GGA-PBEsol run on RhCo3 intermetallic in Pm-3m, (311) surface, d_slab = 4.3 Å finished: calculated electronic band gap = 0.0 eV